First-principles data

According to r²SCAN+SOC, the (110) surface of PtPd5Ag4 in P4/mmm (7.9 Å film) (remark: doubtful: it includes the strain energy of another functional's geometry) has a surface energy σ of 1.5 J m-2.

At the PBEsol level, a (11-20)-oriented surface of CaLa2P in R-3m (6.0-Å-thick slab) shows a surface energy σ of 0.8 J m-2.

According to MACE-MPA-0 (machine-learned potential), a (110)-oriented surface of VPd2Ag in P4/mmm (7.8-Å-thick slab) has a surface energy σ of 1.4 J m-2.

At the rev-vdW-DF2 level, a (110)-oriented surface of VCo3Ga2 in P4/mmm (7.6-Å-thick slab) (remark: doubtful: it includes the strain energy of another functional's geometry) shows a surface energy σ of 2.1 J m-2.